At the BEEF-vdW level, AuNi5 (P4/mmm) shows a volume of 12.4 Å³/atom.
At the N12 level, HfRb2Br4I2 (C2/m) (ε = +2.4% along [010], all other strain components zero) shows a mean electronic relative permittivity of 3.373 and a long-wavelength refractive index (mean over directions) of 1.837.
At the PBEsol level, ordered Hf1.5Zr0.5Rh (P4/mmm) (lattice parameters set to Hf3TaRh2 values) shows a density of states within about 0.2 eV of the Fermi level of 0.773 states/eV per atom, a Drude plasma energy (mean over directions) of 4.404 eV, a Drude plasma energy (in the basal plane) of 4.881 eV, a Drude plasma energy (along c) of 3.245 eV, a resistivity times mean free path, ρλ (mean over directions) of 11.39 10⁻¹⁶ Ω m² and a resistivity times mean free path, ρλ (in the basal plane) of 9.302 10⁻¹⁶ Ω m².
According to PET-OMAD-S+D3(BJ) (machine-learned potential), Li4HCl2Br (P2/m) has a bulk modulus of 35 GPa.
At the r2SCAN level, Ti2Ba3O7 (Fmm2) shows a static dielectric constant of 36.3.
At the SCAN+rVV10 level, LaFrO2 (P6_3/mmc) shows a volume of 21.4 Å³/atom.
According to HSE06, ordered GaP0.75As0.25 (Pmm2) has a calculated band gap of 2.07 eV. Measurements on GaP0.75As0.25 (alloy, F-43m) find a band gap of 2.12 eV (300 K, indirect, single-crystal epitaxial film, optical measurement).
At the PBEsol level, AuRb3I2 (I4/mmm) shows a volume of 46.3 Å³/atom.
At the HSE06 level, TaCsTeO6 (P312) (remark: doubtful: it includes the strain energy of another functional's geometry) shows a formation energy of -1.98 eV/atom.
According to LDA, Cs3RbSe2 (P-4m2) (remark: without LO-TO splitting) has a highest zone-center phonon of 115 cm-1.
At the r2SCAN+D3(BJ) level, delafossite CuYO2 (R-3m) (ε = +2% along [11-20], all other strain components zero) shows a static dielectric constant of 10.6.
At the PBEsol level, ordered Sn0.25Ge0.125Si0.625 (Pm) shows a volume of 23.7 Å³/atom.
At the SevenNet-l3i5+D3(BJ) (machine-learned potential) level, FeK2GeTe4 (I-42m) (under uniaxial strain of -0.5% in the [001] direction) shows a lowest optical phonon at the zone centre (negative if imaginary) of 37.52 cm⁻¹.
At the r2SCAN level, ordered In0.25Ga0.75As0.25Sb0.75 (Cm) (at p = 3 GPa) shows a density of states within about 0.2 eV of the Fermi level of 0.351 states/eV per atom.
At the HSE06 level, PbZrCaO5 (P-1) (ε = +2.4% along [100], all other strain components zero) shows a calculated smallest direct gap of 2.963 eV.
According to r2SCAN+SOC, AlB3P2Sb2 (Cmm2) has a density of states within about 0.2 eV of the Fermi level of 0.017 states/eV per atom.
According to r2SCAN, HfZnN2 (I-42d) has a density of 8.407 g/cm³, a mean distance to the nearest neighbour of 2.053 Å, a lattice constant a of 4.700 Å, a lattice constant c of 9.724 Å and a shortest distance from Zn to another atom of 2.071 Å.
At the PBEsol level, Mg4RbP2As (P4/mmm) shows a formation energy of -0.63 eV/atom.
According to PBEsol, CuAu-type PtNi has a volume of 12.8 Å³/atom.
At the HSE06 level, Nb2Ti2CN3 (P4mm) shows a calculated band gap of 0.00 eV.
At the r2SCAN+D3(BJ)-ATM level, CaBiSbTiO6 (R3) shows a static dielectric constant of 24.1.
At the PBEsol level, ZrCd2O4 (Imma) (lattice parameters set to Mg2ZrO4 values) shows a calculated smallest direct gap of 2.340 eV.
According to AM05, HfLi2BaSe3S (Cm) has a hole mass (harmonic mean over directions) of 0.786 m_e.
At the PBEsol level, ordered CsSnCl2.5I0.5 (Amm2) shows a formation energy of -1.44 eV/atom.
According to PET-OMAD-S (machine-learned potential), Pb4SiGe3 (P3m1) (remark: without LO-TO splitting) has a highest zone-center phonon of 321 cm-1.
According to r2SCAN, AgZn3YBa (Cc) has a calculated band gap of 0.00 eV.
At the SevenNet-l3i5 (machine-learned potential) level, IrTa8 (I4/mmm) (lattice parameters set to V8Ir values) shows a lowest optical phonon at the zone centre (negative if imaginary) of 79.49 cm⁻¹.
At the r2SCAN+D3(BJ) level, alpha-zinc pyrovanadate (+0.75% [010]/[100] shear strain) shows a mean electronic relative permittivity of 4.149 and a long-wavelength refractive index (mean over directions) of 2.037.
At the WC level, RhRu2Sc3 (P-3m1) (remark: doubtful: it includes the strain energy of another functional's geometry) shows an energy of mixing from ScRh and ScRu in the Pm-3m structure of -25.17 meV/atom.
At the PBEsol level, AuHf4C2S (P-6m2) shows a lattice constant a of 3.299 Å, a lattice constant c of 12.95 Å, a density of 13.16 g/cm³ and a mean distance to the nearest neighbour of 2.394 Å.
At the HSE06 level, TaTiBa2O6 (Fm-3m) shows a Poisson's ratio (Hill average) of 0.258, a longitudinal speed of sound in a polycrystal of 6.545 km/s, a transverse speed of sound in a polycrystal of 3.740 km/s and an elastic Debye temperature of 524.2 K.
At the MACE-MPA-0 (machine-learned potential) level, Ni2CuY6Mg3 (Cmmm) shows a formation energy of -0.22 eV/atom.